DFT results

| formula | space group | case | theory | result | experiment |
|---|---|---|---|---|---|
| beta-V2O5 | P21/m | interstitial O, in equilibrium with the phases into which the crystal would decompose | r2SCAN+rVV10 with HSE06 band edges | energy of defect formation with the Fermi level at the gap centre 1.53 eV | - |
| wurtzite GaP | P6$_{3}$mc | Mn$_\text{Ga}$ defect | r2SCAN with HSE06 band edges | (0/−) CTL above the VBM 0.23 eV; (0/−) CTL below the CBM 1.94 eV | GaP (F-43m): defect level above the valence band 0.4 eV (for Mn, acceptor, Mn3+ (d4)), defect level above the valence band 0.38775 eV (for Mn, acceptor, infrared absorption) |